{"compound": "HfVMo2N4", "space_group": "P3m1", "system": "-0.5% biaxial strain in the (0001) plane", "method": "r²SCAN", "remark": "doubtful: the average over energy may be far from the value at the Fermi level itself, and can even change the other way", "DOS near E_F (about ±0.2 eV) [states/eV per atom]": 0.440}
{"compound": "TiTaRh5Pt", "space_group": "Pmm2", "method": "PET-OMat-S (machine-learned potential)", "remark": "without LO-TO splitting", "highest optical phonon frequency at Γ [1/cm]": 228}
{"compound": "Sc₆PtTe₂", "space_group": "P6̄2m", "method": "r²SCAN", "DOS near E_F (about ±0.2 eV) [states/eV per atom]": 1.125}
{"compound": "YCuSn₂S₄", "space_group": "P2/m", "method": "EV93", "CBM effective mass [m₀]": 0.68}
{"compound": "WSBr₄", "space_group": "P1̄", "system": "at 1 GPa", "method": "r2SCAN+D3(BJ)", "calculated band-gap energy [eV]": 1.41}
{"compound": "C₆H₁₂Cl₂HgN₄Te₃", "space_group": "P1̄", "method": "BEEF-vdW", "calculated E_g (direct) [eV]": 1.763}
{"compound": "TaNbMn₂Ni₄", "space_group": "P4/mmm", "system": "-1% uniaxial strain along [001]", "method": "MACE-MPA-0 (machine-learned potential)", "atomic volume [Å³/atom]": 12.9}
{"compound": "GeSi7", "space_group": "I-42m", "method": "PBEsol", "lowest zone-centre optic mode frequency (negative when imaginary) [1/cm]": 120.0}